Computed values

- TaVSi [P4/nmm]: PBEsol+DMFT largest screened d-shell local moment in the paramagnetic phase 0.142 Bohr magnetons, largest equal-time local magnetic moment of any d shell 1.792 Bohr magnetons, quasiparticle mass enhancement factor m*/mb 1.121
- tetragonal Hf₄MoWPb₂ [P4/mmm, #123]: PBEsol+DMFT largest screened d-shell local moment in the paramagnetic phase 0.047 Bohr magnetons, largest equal-time local magnetic moment of any d shell 1.653 Bohr magnetons, quasiparticle mass enhancement factor m*/mb 1.016